First-principles data

| Formula | Space group | Functional | Remark | Mixing energy relative to Sc3NiZn2 and Y3NiZn2 in the Cmmm structure [meV atom⁻¹] |
|---|---|---|---|---|
| Zn4Ni2ScY5 | C2/m, no. 12 | PBEsol | doubtful: the cell and its end members may not have kept one structure | 16.55 |